DFT results

PBE+D3(BJ) gives WMoSSe3 (space group P3m1) (-2.25% biaxial strain in the (0001) plane) a directional harmonic mean hole mass ⟨1/mh*⟩⁻¹ of 1.042 m_0, a strain energy per atom of 15.68 meV atom⁻¹ and a direction-averaged in-plane stress σip (positive for tension) of -5.942 GPa.
PBEsol predicts that Ti2Pb3O7 (space group I4/mmm) (cell parameters taken from Pb3Zr2O7) (remark: doubtful) has a directional harmonic mean hole mass ⟨1/mh*⟩⁻¹ of 0.670 m_0.